Relaxed structures from a DFT study of S on O's site near the interface of amorphous HfO2 on monolayer WS2

They can include metastable forms and reference structures, such as a clean host or a free molecule. Learned potentials proposed many of the starting structures, and made any amorphous part.

A periodic cell (H8Hf46O95S33W16), relaxed in HSE06+D3(BJ):
198
Lattice="12.6808 0 0 0 10.9819 0 0 0 19.6542" pbc="T T T"
S 1.333 1.372 1.519
S 4.485 1.376 1.527
S 7.655 1.372 1.505
S 10.846 1.378 1.527
S 6.07 4.114 1.514
S 9.264 4.104 1.514
S 12.437 4.107 1.517
S 10.848 6.847 1.489
S 1.34 6.858 1.517
S 4.475 6.876 1.547
S 7.658 6.861 1.5
S 2.923 9.619 1.519
S 6.072 9.614 1.531
S 9.255 9.625 1.521
S 12.445 9.612 1.486
S 2.909 4.114 1.55
W 9.25 5.948 3.043
W 10.86 8.684 3.028
W 12.43 0.444 3.06
W 2.907 0.459 3.081
W 6.077 0.46 3.073
W 9.243 0.466 3.058
W 1.326 3.194 3.088
W 4.5 3.2 3.083
W 7.664 3.204 3.053
W 10.848 3.209 3.075
W 2.911 5.948 3.09
W 6.082 5.949 3.062
W 12.431 5.945 3.057
W 1.335 8.691 3.056
W 4.496 8.702 3.085
W 7.659 8.687 3.054
S 1.306 1.352 4.617
S 4.496 1.37 4.632
S 7.66 1.381 4.615
S 10.827 1.361 4.61
S 2.921 4.115 4.642
S 6.094 4.124 4.613
S 9.248 4.127 4.607
S 12.425 4.133 4.624
S 1.325 6.867 4.622
S 4.51 6.865 4.626
S 7.673 6.863 4.603
S 10.83 6.863 4.583
S 2.904 9.606 4.629
S 6.092 9.609 4.63
S 9.264 9.583 4.561
S 12.43 9.586 4.587
H 9.069 10.063 6.675
H 11.331 7.38 6.952
H 9.089 3.333 7.06
O 2.441 1.87 7.154
O 12.088 2.527 7.279
O 11.944 10.611 7.291
O 9.193 10.743 7.341
H 6.328 5.396 7.414
O 12.186 7.474 7.38
Hf 10.764 1.147 7.535
O 6.682 6.292 7.522
O 3.594 6.656 7.488
O 1.593 4.728 7.599
O 9.033 2.773 7.847
O 5.343 3.874 7.76
O 4.307 9.724 7.874
O 1.925 9.701 8.027
O 5.174 1.046 8.231
Hf 1.091 2.788 8.245
Hf 3.624 4.796 8.184
Hf 3.092 0.429 8.329
O 11.103 4.951 8.267
O 7.565 8.964 8.473
Hf 12.666 9.242 8.457
Hf 6.593 2.549 8.59
Hf 0.151 5.81 8.568
Hf 3.282 8.127 8.702
Hf 5.982 10.181 8.856
O 1.305 7.467 9.117
O 7.516 0.64 9.22
Hf 7.21 7.031 9.223
O 1.064 1.123 9.329
O 9.149 6.433 9.344
O 10.482 0.718 9.439
O 2.975 3.218 9.421
O 7.577 4.376 9.429
O 10.705 8.839 9.415
Hf 9.104 10.057 9.403
Hf 9.672 4.398 9.494
O 5.293 7.998 9.596
O 0.693 4.241 10.008
O 3.546 5.688 10.001
O 3.164 0.133 10.335
O 12.119 6.512 10.414
O 0.459 9.651 10.408
O 6.078 2.534 10.453
O 11.154 3.218 10.566
O 8.444 8.546 10.843
O 5.798 10.554 10.782
Hf 10.177 7.353 10.922
O 3.069 8.231 10.863
O 8.627 2.671 10.983
O 6.58 6.191 11.042
Hf 1.165 0.469 11.216
Hf 2.494 4.006 11.188
Hf 0.873 7.844 11.233
Hf 10.345 1.578 11.32
O 10.153 5.323 11.345
O 8.897 10.941 11.312
Hf 7.125 1.048 11.412
Hf 7.128 4.161 11.45
Hf 4.618 6.815 11.368
Hf 12.083 4.718 11.695
Hf 4.042 10.111 11.852
O 1.378 5.61 11.971
O 1.701 2.324 12.081
O 11.603 8.213 12.128
O 12.036 0.744 12.213
S 4.797 4.199 12.164
O 5.272 8.524 12.463
O 2.105 10.265 12.541
Hf 8.239 9.289 12.773
O 6.946 2.404 13.004
O 9.239 7.399 13.014
O 4.54 0.572 13.051
O 8.216 4.702 13.11
O 1.443 7.931 13.102
O 7.12 10.865 13.177
O 9.822 1.744 13.296
O 3.711 6.629 13.29
O 12.272 3.622 13.384
O 9.928 9.844 13.533
O 2.66 4.129 13.728
O 12.115 6.167 13.709
Hf 1.732 6.112 14.049
Hf 11.01 7.979 14.069
Hf 11.154 0.389 14.161
Hf 1.299 2.651 14.173
Hf 8.524 3.03 14.327
O 5.963 5.994 14.338
Hf 5.877 0.927 14.426
Hf 5.03 7.828 14.365
O 7.189 8.34 14.432
Hf 1.582 9.489 14.425
Hf 8.018 6.305 14.46
O 12.221 9.62 14.547
Hf 4.528 4.552 14.645
O 1.679 0.582 14.7
O 3.532 9.126 14.881
O 4.765 2.535 15.19
O 9.962 6.231 15.198
Hf 11.516 4.824 15.253
O 12.412 1.8 15.371
O 0.867 4.591 15.389
O 1.292 7.568 15.437
O 10.162 3.3 15.503
O 7.491 1.822 15.567
O 7.785 4.554 15.571
O 3.299 5.827 15.642
O 5.705 10.331 15.649
O 10.155 0.57 15.828
O 9.934 8.747 15.914
O 2.239 2.637 16.142
O 5.215 7.868 16.411
O 11.95 6.531 16.532
O 7.819 6.98 16.536
Hf 7.035 8.95 16.618
Hf 1.258 0.755 16.74
O 5.233 4.537 16.703
O 1.619 9.702 16.683
Hf 3.856 9.517 16.89
Hf 11.2 2.11 17.068
Hf 4.201 2.457 17.156
O 11.785 4.09 17.231
Hf 10.141 7.159 17.163
O 8.055 10.561 17.2
O 3.31 0.558 17.338
Hf 1.187 4.011 17.344
Hf 0.792 7.746 17.309
O 12.043 0.159 17.43
Hf 7.179 5.109 17.383
Hf 10.233 10.217 17.376
Hf 7.72 1.591 17.534
Hf 3.74 5.991 17.577
O 3.021 7.936 17.869
O 5.778 1.579 17.97
O 0.531 2.231 18.043
O 1.586 5.939 17.962
O 11.589 8.503 17.978
O 3.201 3.99 18.126
O 9.714 1.309 18.215
O 7.78 3.467 18.192
O 5.608 9.552 18.16
O 9.142 5.686 18.269
O 8.954 8.56 18.303
H 5.771 10.456 18.466
O 5.652 6.132 18.574
H 9.527 4.9 18.662
H 5.829 6.916 19.097
H 8.856 8.461 19.25

A periodic cell (H8Hf46O95S33W16, charge +3, net moment 1 μB), relaxed in HSE06+D3(BJ):
198
Lattice="12.6808 0 0 0 10.9819 0 0 0 19.6542" pbc="T T T"
S 1.186 1.341 1.505
S 4.35 1.347 1.517
S 7.524 1.352 1.509
S 10.697 1.358 1.532
S 2.768 4.083 1.537
S 5.94 4.091 1.507
S 9.123 4.09 1.524
S 12.288 4.083 1.51
S 1.195 6.829 1.502
S 4.345 6.843 1.528
S 7.531 6.843 1.508
S 10.7 6.831 1.498
S 2.782 9.588 1.508
S 5.938 9.591 1.536
S 9.109 9.603 1.526
S 12.291 9.585 1.484
W 12.284 0.42 3.049
W 12.288 5.922 3.047
W 1.192 8.662 3.039
W 10.713 8.666 3.035
W 2.764 0.432 3.064
W 5.938 0.438 3.066
W 9.102 0.443 3.062
W 1.184 3.164 3.07
W 4.361 3.174 3.065
W 7.525 3.183 3.053
W 10.705 3.189 3.073
W 2.772 5.919 3.066
W 5.946 5.925 3.052
W 9.111 5.929 3.054
W 4.354 8.671 3.07
W 7.519 8.667 3.06
S 1.166 1.324 4.589
S 4.352 1.345 4.611
S 10.689 1.343 4.604
S 7.52 1.359 4.611
S 2.781 4.087 4.613
S 5.949 4.1 4.599
S 9.107 4.104 4.609
S 12.289 4.111 4.604
S 1.19 6.839 4.596
S 4.367 6.834 4.603
S 7.528 6.841 4.602
S 10.698 6.841 4.586
S 2.763 9.577 4.605
S 5.944 9.586 4.62
S 9.121 9.568 4.574
S 12.293 9.566 4.574
H 8.945 10.134 6.728
H 11.326 7.406 6.946
O 2.282 1.88 7.01
H 8.954 3.432 7.096
O 11.943 2.626 7.215
O 11.843 10.729 7.239
O 12.183 7.548 7.359
O 9.088 10.818 7.387
Hf 10.638 1.236 7.539
H 6.373 5.501 7.464
O 1.598 4.848 7.588
O 6.723 6.396 7.598
O 3.578 6.795 7.598
O 5.403 4.021 7.794
O 8.923 2.877 7.889
O 4.289 9.961 7.894
O 1.887 9.925 8.021
Hf 0.991 2.897 8.075
Hf 3.655 4.902 8.157
O 5.165 1.247 8.317
O 11.15 5.074 8.341
Hf 3.091 0.696 8.363
Hf 12.628 9.367 8.364
Hf 0.189 5.942 8.62
Hf 3.224 8.381 8.648
O 7.534 9.077 8.571
Hf 6.594 2.712 8.728
Hf 5.97 10.347 8.896
O 1.268 7.668 9.107
O 3.016 3.144 9.164
O 7.479 0.796 9.323
Hf 7.225 7.129 9.297
O 1.04 1.367 9.355
O 9.147 6.516 9.377
O 10.704 8.887 9.41
O 10.436 0.8 9.456
Hf 9.702 4.491 9.538
Hf 9.115 10.105 9.452
O 7.596 4.444 9.589
O 5.272 8.128 9.585
O 0.714 4.284 9.951
O 3.602 5.512 10.11
O 0.35 9.855 10.304
O 3.119 0.272 10.392
O 12.282 6.575 10.549
O 11.141 3.271 10.616
O 5.986 2.726 10.654
O 3.041 8.337 10.772
O 5.728 10.703 10.82
Hf 2.466 3.877 10.937
O 8.478 8.558 10.902
Hf 10.244 7.398 10.956
O 8.583 2.712 11.1
O 6.442 6.162 11.078
Hf 1.132 0.558 11.173
Hf 4.576 6.992 11.247
Hf 0.843 8.142 11.222
O 10.194 5.396 11.322
Hf 10.339 1.632 11.361
O 8.893 10.974 11.355
Hf 7.129 1.111 11.491
Hf 7.118 4.212 11.589
Hf 12.133 4.743 11.792
Hf 4.016 10.207 11.895
O 1.747 2.322 12.137
O 11.625 8.364 12.149
O 12.033 0.784 12.227
O 1.496 5.176 12.22
O 5.269 8.616 12.422
O 1.966 10.119 12.429
S 4.393 3.509 12.563
Hf 8.309 9.314 12.816
O 6.937 2.435 13.12
O 3.825 6.632 13.11
O 9.297 7.399 13.062
O 1.443 7.755 13.06
O 4.471 0.502 13.249
O 8.337 4.662 13.172
O 7.126 10.867 13.188
O 9.831 1.698 13.352
O 12.244 3.516 13.429
O 11.895 6.058 13.485
O 9.984 9.835 13.599
O 3.326 3.938 13.836
Hf 2.098 6.04 14.013
O 6.08 5.995 14.078
Hf 11.096 7.914 14.113
Hf 11.233 0.338 14.154
Hf 1.369 2.576 14.18
Hf 5.124 7.807 14.293
Hf 8.585 2.962 14.396
O 7.244 8.337 14.435
Hf 1.654 9.386 14.377
Hf 5.932 0.854 14.522
Hf 8.099 6.303 14.464
O 12.306 9.546 14.592
O 1.698 0.507 14.654
O 3.637 9.126 14.807
Hf 5.142 4.432 14.982
Hf 11.611 4.757 15.108
O 1.085 4.526 15.196
O 9.944 6.022 15.27
O 12.493 1.786 15.37
O 1.624 7.461 15.38
O 4.957 2.417 15.451
O 7.438 4.474 15.536
O 7.594 1.724 15.635
O 10.183 3.292 15.567
O 3.674 5.742 15.599
O 10.259 0.538 15.844
O 5.784 10.304 15.761
O 9.95 8.666 15.914
O 2.324 2.53 16.122
O 12.042 6.722 16.094
O 5.314 7.828 16.329
O 7.88 6.895 16.53
Hf 7.144 8.882 16.637
O 1.708 9.626 16.616
Hf 1.312 0.68 16.717
Hf 3.961 9.448 16.856
O 5.343 4.455 16.992
Hf 11.271 2.101 17.065
O 11.925 4.162 17.106
Hf 10.269 7.079 17.124
Hf 0.904 7.71 17.194
O 8.151 10.499 17.246
Hf 4.255 2.315 17.332
Hf 1.293 3.948 17.253
O 12.13 0.099 17.426
O 3.355 0.459 17.402
Hf 10.309 10.175 17.368
Hf 7.296 5.097 17.493
Hf 7.797 1.522 17.61
Hf 3.822 5.948 17.602
O 1.648 5.9 17.814
O 3.132 7.883 17.853
O 11.72 8.346 17.949
O 0.563 2.218 17.996
O 5.871 1.531 18.135
O 3.216 3.936 18.148
O 9.82 1.25 18.226
O 7.953 3.424 18.175
O 5.715 9.36 18.189
O 9.261 5.665 18.309
O 9.078 8.473 18.279
O 5.748 6.209 18.592
H 5.896 10.208 18.611
H 9.643 4.872 18.691
H 5.896 7.079 18.975
H 8.981 8.326 19.221

A periodic cell (H16Hf92O191S65W32, charge +2), relaxed in HSE06+D3(BJ):
396
Lattice="12.6809 10.9819 0 -12.6808 10.9819 0 0 0 19.6542" pbc="T T T"
S 1.245 1.368 1.503
S -3.507 4.113 1.519
S -0.337 4.111 1.507
S 2.822 4.11 1.539
S -5.104 6.87 1.517
S -1.927 6.86 1.505
S 1.249 6.862 1.506
S 4.392 6.867 1.527
S 7.584 6.856 1.504
S -9.839 9.614 1.511
S -3.514 9.632 1.548
S -0.335 9.623 1.508
S 2.831 9.622 1.515
S 5.985 9.616 1.527
S 9.165 9.619 1.514
S -5.096 12.349 1.528
S -8.275 12.352 1.526
S 1.239 12.35 1.54
S 4.396 12.357 1.526
S 7.567 12.357 1.5
S 10.752 12.363 1.517
S -6.686 15.089 1.514
S -3.495 15.082 1.536
S -0.333 15.082 1.532
S 2.819 15.088 1.544
S 5.985 15.097 1.518
S -1.919 17.823 1.497
S 1.251 17.833 1.508
S 4.399 17.856 1.542
S -0.328 20.588 1.476
S -6.685 9.616 1.551
S -1.918 12.359 1.566
W -0.344 0.442 3.041
W 9.153 11.446 3.049
W -1.91 19.665 3.026
W 1.248 19.671 3.044
W -1.923 3.209 3.069
W 1.236 3.191 3.072
W -6.685 5.948 3.069
W -3.518 5.948 3.058
W -0.336 5.947 3.053
W 2.824 5.946 3.074
W 5.996 5.946 3.054
W -8.272 8.699 3.086
W -5.106 8.689 3.08
W -1.912 8.689 3.056
W 1.248 8.689 3.055
W 4.408 8.696 3.072
W 7.571 8.685 3.051
W -9.863 11.438 3.071
W -6.689 11.443 3.085
W -3.52 11.448 3.095
W -0.333 11.428 3.095
W 2.823 11.439 3.087
W 5.99 11.442 3.069
W -8.268 14.18 3.075
W -5.1 14.184 3.069
W -1.917 14.193 3.103
W 1.243 14.176 3.1
W 4.412 14.182 3.082
W 7.577 14.185 3.055
W -3.515 16.93 3.057
W -0.334 16.926 3.062
W 2.826 16.926 3.079
S 1.209 1.347 4.593
S -3.518 4.12 4.612
S -0.34 4.132 4.61
S 2.832 4.114 4.628
S -5.097 6.857 4.618
S -1.93 6.855 4.596
S 1.244 6.862 4.613
S 4.421 6.86 4.611
S 7.58 6.865 4.603
S -9.869 9.606 4.621
S -6.685 9.609 4.642
S -3.505 9.583 4.602
S -0.326 9.579 4.606
S 2.824 9.597 4.624
S 6.001 9.606 4.621
S 9.175 9.585 4.558
S 1.239 12.34 4.643
S 10.738 12.34 4.597
S -8.281 12.352 4.629
S -5.113 12.366 4.637
S -1.933 12.352 4.648
S 4.415 12.351 4.633
S 7.576 12.358 4.611
S -6.682 15.109 4.611
S -3.522 15.114 4.628
S -0.331 15.122 4.64
S 2.839 15.102 4.64
S 6.005 15.101 4.617
S 4.415 17.842 4.627
S -1.931 17.851 4.591
S 1.247 17.852 4.613
S -0.336 20.573 4.575
H 8.996 10.097 6.672
H -3.698 10.166 6.742
H -1.368 7.401 6.924
H -1.31 18.437 6.892
O -10.378 12.83 7.035
H -3.721 3.447 7.138
H -3.654 14.385 7.101
O -0.734 2.613 7.217
O 2.479 13.053 7.229
O -0.805 10.697 7.267
O 11.884 10.723 7.277
O 9.125 10.768 7.347
O -0.47 18.557 7.344
O -0.533 7.511 7.388
O -3.55 10.828 7.422
O -0.629 13.596 7.387
Hf 10.648 12.196 7.513
H -6.307 16.419 7.463
H 6.304 16.496 7.472
O 1.564 4.804 7.607
O 6.748 6.323 7.594
O -5.969 6.381 7.613
O 3.58 6.725 7.577
Hf -1.964 12.22 7.576
O 1.644 15.807 7.64
O 3.648 17.692 7.714
O 5.344 14.94 7.828
O -7.285 14.95 7.812
O -8.37 9.918 7.9
O 4.297 9.855 7.858
O -3.678 13.842 7.903
O 8.894 13.84 7.904
O 1.893 9.84 7.979
O -10.77 9.881 8.044
Hf 0.992 2.846 8.088
Hf 3.637 4.84 8.142
Hf 3.09 11.57 8.343
O 5.175 12.14 8.266
Hf 1.057 13.902 8.344
Hf 3.625 15.794 8.335
O -1.6 16.096 8.265
O -1.598 5.006 8.432
Hf -0.048 9.329 8.395
Hf -9.579 11.623 8.372
O -7.513 12.186 8.354
Hf -0.026 20.326 8.391
O 7.544 9.014 8.517
Hf 0.124 5.884 8.62
Hf 3.222 8.3 8.637
O -5.125 9.062 8.576
Hf 0.178 16.887 8.585
Hf -9.419 8.327 8.68
Hf 6.597 13.643 8.672
Hf 5.981 10.291 8.839
Hf -6.09 13.646 8.751
Hf -6.707 10.295 8.938
O 1.26 7.603 9.102
O 1.309 18.583 9.102
O 3.003 3.107 9.181
Hf -5.462 7.108 9.314
Hf 7.217 7.095 9.285
O 7.504 11.698 9.255
O 1.098 12.179 9.334
O 1.018 1.309 9.36
O -3.556 6.478 9.44
O -1.973 8.863 9.435
Hf 9.104 10.078 9.413
O -5.195 11.755 9.35
O 10.429 11.757 9.427
O -3.55 17.455 9.414
O -1.968 19.857 9.412
Hf -3.553 10.097 9.466
O -2.212 11.746 9.486
Hf -2.949 15.447 9.509
O 5.273 8.041 9.569
O -7.375 8.183 9.634
O 2.989 14.246 9.606
O -5.057 15.359 9.593
O 7.49 15.423 9.603
Hf -3.072 4.443 9.651
O 0.567 15.299 9.894
O 0.702 4.241 9.97
O 3.611 5.471 10.091
O 3.723 16.571 10.234
O 0.396 9.812 10.333
O 3.177 11.168 10.355
O -9.552 11.257 10.399
O 0.408 20.751 10.354
O -0.416 6.545 10.544
O 5.972 13.556 10.544
O -0.447 17.577 10.485
O -1.549 3.252 10.647
O -1.553 14.2 10.587
O -6.692 13.687 10.676
O 3.05 8.274 10.764
O -9.62 8.361 10.799
O 5.783 10.599 10.769
Hf 2.462 3.855 10.944
O 8.46 8.535 10.865
O -4.199 8.57 10.923
O -6.933 10.685 10.866
Hf -2.436 18.36 10.935
Hf -2.451 7.38 10.988
O 8.568 13.662 11.026
O 6.454 6.114 11.075
O -6.191 6.263 11.119
O -4.089 13.653 11.148
Hf 4.58 6.935 11.243
Hf 0.845 8.086 11.214
Hf -11.556 11.511 11.192
Hf 1.208 11.545 11.206
Hf 0.887 19.007 11.212
Hf -8.055 7.04 11.334
O 8.888 10.937 11.318
Hf 10.312 12.587 11.323
O -2.409 16.35 11.332
O -2.468 5.381 11.391
O -3.778 10.966 11.381
Hf 7.119 12.07 11.426
Hf -2.322 12.579 11.386
Hf -5.542 12.078 11.526
Hf 2.995 14.993 11.495
Hf -5.531 15.163 11.595
Hf 6.859 15.169 11.593
Hf -0.46 15.686 11.656
Hf -0.538 4.722 11.787
Hf -8.672 10.235 11.929
Hf 4.066 10.17 11.869
O 1.529 16.376 12.015
O 1.748 2.312 12.149
O 1.829 13.3 12.122
O -1.033 19.286 12.149
O -0.661 0.772 12.204
O 1.519 5.2 12.192
O -1.045 8.332 12.157
O -0.6 11.769 12.249
O 4.92 15.219 12.338
O 5.304 8.571 12.405
O 2.041 10.127 12.437
O -7.476 8.645 12.549
O -10.661 10.239 12.513
S -8.288 14.499 12.57
Hf -4.369 9.302 12.848
Hf 8.294 9.313 12.767
O -3.37 18.382 13.02
O -4.478 4.686 13.08
O 3.83 6.616 13.116
O -3.383 7.401 13.058
O 1.473 7.772 13.053
O 4.529 11.576 13.086
O -5.744 13.431 13.141
O 6.89 13.407 13.059
O 1.53 18.86 13.065
O -5.522 10.88 13.239
O 7.127 10.863 13.158
O -4.311 15.644 13.174
O 3.784 17.536 13.163
O -8.176 11.52 13.27
O 9.808 12.69 13.305
O -0.396 3.517 13.434
O -2.809 12.678 13.382
O -0.366 14.581 13.389
O -0.7 6.067 13.496
O 9.972 9.85 13.548
O -2.683 9.826 13.606
O 2.818 15.009 13.721
O -0.488 17.148 13.696
O 3.321 3.938 13.844
Hf 2.083 6.051 14.008
Hf 1.819 17.054 14.018
O 6.1 5.986 14.075
Hf -1.586 7.897 14.129
Hf 11.194 11.367 14.133
Hf -1.592 18.948 14.072
Hf 1.391 2.579 14.2
O -6.635 5.97 14.232
Hf -1.419 11.306 14.188
Hf 1.341 13.59 14.156
Hf 5.134 7.796 14.283
Hf 8.559 14.012 14.319
Hf -7.639 7.75 14.38
O 7.261 8.326 14.408
Hf 1.668 9.398 14.368
Hf 5.933 11.892 14.446
Hf -4.078 13.937 14.402
Hf 1.627 20.426 14.428
Hf -4.603 6.287 14.453
O -5.475 8.325 14.452
Hf 4.672 15.461 14.484
Hf -4.56 17.293 14.453
O -0.359 9.527 14.595
O 1.678 11.494 14.635
Hf -6.738 11.822 14.565
O -0.407 20.595 14.559
O -10.925 11.522 14.722
O 3.662 9.148 14.764
O -9.11 9.08 14.912
Hf -7.537 15.418 14.978
Hf -1.054 4.774 15.101
O 1.102 4.537 15.208
O -2.686 6.105 15.206
O 4.832 13.491 15.154
Hf -1.077 15.761 15.226
O -2.658 17.134 15.207
O 0.974 15.534 15.349
O -0.17 1.782 15.365
O 1.639 7.474 15.377
O -0.22 12.769 15.379
O 1.355 18.516 15.408
O -2.449 3.286 15.474
O -7.717 13.406 15.466
O -5.199 15.472 15.533
O 3.466 16.826 15.501
O -4.869 4.522 15.553
O 3.692 5.76 15.595
O 7.557 12.774 15.561
O -2.51 14.302 15.585
O 5.8 10.33 15.689
O -5.075 12.706 15.652
O -6.946 10.275 15.772
O 10.244 11.552 15.827
O -2.695 8.67 15.926
O 9.972 8.714 15.898
O -2.432 11.501 15.856
O -0.612 6.72 16.122
O 2.297 13.545 16.108
O 2.337 2.562 16.154
O 5.341 7.852 16.311
O -7.427 7.785 16.414
O -4.809 6.932 16.535
O 7.912 6.907 16.51
O -0.657 17.479 16.502
Hf 7.156 8.918 16.605
O 1.734 9.637 16.604
O 5.307 15.492 16.631
Hf -5.588 8.867 16.66
O -11.013 9.667 16.686
Hf 1.341 11.675 16.701
Hf 3.987 9.498 16.817
Hf -11.376 11.699 16.762
Hf -8.769 9.464 16.92
Hf -1.422 2.143 17.038
O -7.315 15.455 16.981
O -0.758 4.188 17.093
Hf -2.413 7.067 17.126
Hf -1.392 13.032 17.098
Hf 4.277 13.424 17.114
Hf 0.915 7.731 17.195
O -4.549 10.469 17.24
O 8.143 10.551 17.2
O -0.793 15.024 17.207
Hf -2.444 18.122 17.155
Hf 1.302 3.983 17.268
O 3.398 11.488 17.27
Hf -8.421 13.319 17.35
Hf 1.271 14.932 17.316
Hf 0.872 18.687 17.289
Hf -5.451 5.074 17.378
Hf -2.364 10.146 17.387
Hf 10.303 10.219 17.362
O -0.537 11.048 17.416
O 12.103 11.154 17.441
O -9.336 11.475 17.453
Hf 7.774 12.558 17.534
Hf -5.359 16.08 17.487
Hf 3.832 16.94 17.482
Hf 3.845 5.986 17.598
Hf -4.869 12.484 17.627
O 1.671 5.933 17.824
O 3.166 7.915 17.827
O 5.833 12.553 17.949
O 1.676 16.87 17.869
O 3.071 18.868 17.852
O -1.023 19.469 17.941
O 0.558 2.269 18.011
O -0.948 8.341 17.96
O 0.608 13.142 18.022
O 3.237 3.974 18.148
O 5.725 9.422 18.145
O -6.8 12.516 18.13
O 3.282 14.945 18.066
O -3.458 5.639 18.243
O -7.006 9.385 18.214
O 9.791 12.315 18.186
O -4.715 14.398 18.156
O 7.841 14.425 18.194
O -3.562 8.468 18.312
O 9 8.525 18.266
O -2.864 12.182 18.251
O -3.412 16.653 18.297
O -6.994 6.064 18.561
O 5.779 6.219 18.574
H -6.816 10.232 18.633
H 5.9 10.273 18.562
H -3.123 4.861 18.692
H -2.996 15.887 18.699
H 5.939 7.051 19.028
H -6.838 6.822 19.128
H 8.875 8.477 19.216
H -3.627 8.299 19.253
